First-principles data

hybrid DFT (HSE06) gives Zn₅Cd₃Te₈ (No. 1) (remark: doubtful: it includes the strain energy of another functional's geometry) a mixing enthalpy with respect to I4/m ZnTe and I4/m CdTe of 9.849 meV/atom. hybrid DFT (HSE06) gives Zn₃Cd₅Te₈ (No. 1) (remark: doubtful: it includes the strain energy of another functional's geometry) a mixing enthalpy with respect to I4/m ZnTe and I4/m CdTe of 9.785 meV/atom. SOGGA gives ZnCd₃Te₄ (No. 1) (remark: doubtful: it includes the strain energy of another functional's geometry) a mixing enthalpy with respect to I4/m ZnTe and I4/m CdTe of 5.926 meV/atom.